SiH3N(C(CH3)(NCH(CH3)2))(CH(CH3)2) adsorbed on Si-terminated NiSi2(111); optB88-vdW//rev-vdW-DF2 (remark: the same calculation in rev-vdW-DF2 missed its lab check on binding energies); Gibbs free energy change on adsorption (harmonic) at 200 °C and 10 Pa: 0.56 eV; Gibbs free energy change on adsorption (harmonic) at 300 °C and 10 Pa: 0.85 eV; Gibbs free energy change on adsorption (harmonic) at 400 °C and 10 Pa: 1.13 eV
diamond cubic Si (space group Fd3̄m), germanium–hydrogen defect pair (Ge_Si–Hᵢ), defect charge of -1; r2SCAN (remark: such values missed their lab check; one k-point can split like atoms by about 0.3 eV; the frozen core may make Si's shifts 10 to 20% too large); defect-induced change in the 2p binding energy of one silicon atom 0.5 Å from the center of the defect (initial-state model, relative to the perfect crystal): -0.46 eV; mean initial-state Si 2p binding energy shift of 3 atoms at 2.5 Å from the defect centre, relative to the pristine crystal: -0.49 eV; mean initial-state Si 2p binding energy shift of 3 atoms at 3.8 Å from the defect centre, relative to the pristine crystal: -0.29 eV; mean initial-state Si 2p binding energy shift of 3 atoms at 3.9 Å from the defect centre, relative to the pristine crystal: -0.34 eV; mean initial-state Si 2p binding energy shift of 4 atoms at 4.5 Å from the defect centre, relative to the pristine crystal: -0.25 eV; defect-induced change in the 2p binding energy of one silicon atom 6.0 Å from the center of the defect (initial-state model, relative to the perfect crystal): -0.31 eV